DFT results

| crystal | space group | functional | result |
|---|---|---|---|
| PbHfO3 | Ima2 | PBE | E_form -2.50 eV/atom |
| KNi3As2 | C2/m | r2SCAN | theoretical density 5.73 g/cm3; energy relative to competing phases 29 meV atom⁻¹; cohesive energy 3.79 eV/atom; N(EF) 0.58 per eV per atom |
| Zr3Co4Sn | R-3m | r2SCAN | theoretical density 8.13 g/cm3; energy relative to competing phases -2 meV atom⁻¹; cohesive energy 5.26 eV/atom; N(EF) 0.23 per eV per atom |
| LiInHfO4 | Imma | HSE06 | theoretical band gap Eg 4.49 eV |